We ran transition-state theory on optB88-vdW//r2SCAN+rVV10 (no better than guessing on published processes) on the initial uptake of MoCl5 after the inhibitor (dimethylamino)trimethylsilane (100 Pa; a layer with a one-molecule gap in each cell wherever it stays) on bare Mo(110) versus α-cristobalite SiO2(101) with 4.9 NH2 per nm² (at 10 Pa precursor) (remark: r2SCAN+rVV10 missed its lab check on sticking probabilities; first steps on ideal surfaces, not a film's selectivity; the slab has a lower form; this approach missed its lab check on selectivity; uptake on Mo(110) may be too high) and found that its log10 of the uptake rate on Mo(110) over that on aminated cristobalite (250 °C) is 0.0, its log10 of the uptake rate on Mo(110) over that on aminated cristobalite (400 °C) is 0.0 and its log10 of the uptake rate on Mo(110) over that on aminated cristobalite (550 °C) is 0.1.